Within r2SCAN, GaP (space group F-43m) doped with 3.9×10²⁰ cm⁻³ Cd occupying 1.56% of the Ga sublattice (periodic array of neutral dopants, at the undoped r2SCAN lattice, site symmetry -43m) (remark: not checked against measurements) is found to have a mean nearest-neighbor distance of Cd of 2.488 Å, a displacement of Cd from the lattice site of 0.00 Å and a mean nearest-neighbor distance of the replaced atom in the undoped host of 2.361 Å.